| formula | case | functional | remark | result |
|---|---|---|---|---|
| gas-phase dissociative ionization e⁻ + La(NH2)(NEtMe)2 → La(NH2)(NEtMe) + NEtMe⁺ (rearranged) + 2 e⁻ | - | B2GP-PLYP-D3(BJ)//ωB97X-D3(BJ) | not checked against measurements | thermochemical threshold at 0 K 8.68 eV |
| SiF<sub>3</sub>-Si(SiH<sub>3</sub>)<sub>2</sub>GeH<sub>3</sub>/OH⁻ etch reaction (SiGe cluster model, Si-Si bond breaking, aqueous) | associative pathway, 3 additional explicit waters, etchant concentration 1 mol/L | LC-ωPBE-D3(BJ)/SMD//B3LYP-D4 | this method missed its lab check | Gibbs free energy of the first intermediate (adduct) relative to the separated reactants at 25 °C -67.4 kJ/mol; Gibbs energy at 25 °C of the second transition state, where the silicon–oxygen bond forms, referenced to infinitely separated reactants -27.0 kJ/mol; ΔG of the second intermediate vs. separated reactants (adduct, 25 °C) -34.8 kJ/mol; Gibbs free energy of TS3 relative to separated reactants (Si–Si cleavage, 25 °C) 2.0 kJ/mol; ΔG(INT3) vs. separated reactants (bond broken, new group on the center, 25 °C) -27.2 kJ/mol; free energy of the H-transfer transition state TS4 relative to the isolated reactants at 25 °C -25.0 kJ/mol |